Crystal  Case  Theory  Remark  Infrared intensity (per cell, field normal to the surface) [km/mol]
Si(001)-2x1 with a chemisorbed H layer  band of the Si-H stretch of SiH2 bonded to two Si (the higher in wavenumber of 2 such; one mode per cell) at the reacting site before the step H* + H* → H2(g) (with one atom from each of two neighbouring top atoms that aren't dimerised (SiH-H and GeH-H); each site atom also has an outer H), 2.4 nm² supercell  r2SCAN+rVV10  not checked against measurements; this method's intensities are noisy on Si and Ge, and weak ones by twofold or more  10
a-SiO₂ terminated by OH at an areal density of 4.1 nm⁻²  band of the O-H stretch of OH bonded to Si (one mode per cell) at the reacting site after the step O-H* + O-MoCl4* → (O)2MoCl3* + HCl (earlier: MoCl5 binds at O-H and loses Cl as HCl), 1.5 nm² supercell  DFT (PBEsol)  not checked against measurements; one small patch, and a learned potential made the glass; the product may have lower forms  19